compound	symmetry	functional	remark	result
AuHfNSc₂	P4/mmm	r2SCAN meta-GGA	-	permittivity at 633 nm (ε1) 12; permittivity at 633 nm (ε2) 12
YFe3Si2	P63/mmc	r2SCAN meta-GGA	-	mean Bader basin volume (Y) 15.6 Å³; mean Bader basin volume (Fe) 12.8 Å³; mean Bader basin volume (Si) 17.9 Å³
La5Zn2O2	Ima2	r2SCAN+rVV10	metallic, and in good metals electrons carry most of the heat	bulk over shear modulus 3.28; longitudinal sound speed 3.69 km/s; transverse sound speed 1.72 km/s; mean sound speed 1.93 km/s; Debye temperature 194 K; minimum lattice thermal conductivity 0.45 W/(m K)
Au₄Ba₂CuGa₃	P4̄m2	r2SCAN meta-GGA	-	interband ε2 (0.5 eV) 54; interband ε2 (0.75 eV) 32; interband ε2 (1 eV) 34; interband ε2 (1.25 eV) 28; interband ε2 (1.5 eV) 24; interband ε2 (2 eV) 18
Cl₁₂H₆Re	P1̄	r2SCAN+rVV10	-	sizes of spin moments (with spin-orbit coupling, Re) 0.57 μB; net spin moment (with spin-orbit coupling) 0.95 μB per formula unit
HfPd₉Zn₂	P4/mmm	r2SCAN meta-GGA	-	elastic constant (C11) 211 GPa; elastic constant (C12) 155 GPa; elastic constant (C13) 157 GPa; elastic constant (C33) 204 GPa; elastic constant (C44) 82.1 GPa; elastic constant (C66) 77.6 GPa
ReSe2Cl12	Fdd2	r2SCAN+rVV10	-	electrons per atom (filled shells, Re 5d) 5.0; band centre from the valence band top (filled shells, Re 5d) -2.98 eV; electrons per atom (filled shells, Se 4p) 3.0; electrons per atom (filled shells, Cl 3p) 5.2; band centre from the valence band top (filled shells, Cl 3p) -2.97 eV
BaCuPdSi	R3m	r2SCAN meta-GGA	-	formation energy -0.51 eV per atom